Computed values

Compound  Space group  System  Functional  Remark  Surface energy [J/m²]
PdAuAg  C2  (100) surface, 9.2 Å film  optB88-vdW  doubtful: it includes the strain energy of another functional's geometry  1.20
Y3CuO  Cmcm  (100) surface, 5.3 Å film  r²SCAN  -  1.27
bismuth sulfide (Bi₂S₃)  No. 167  (0001)-oriented surface, 12.4 Å film  SevenNet-l3i5 (machine-learned potential)  -  0.27
Hf4TiC5  I4/m  (100) surface, 14.4 Å film  PBEsol  -  2.67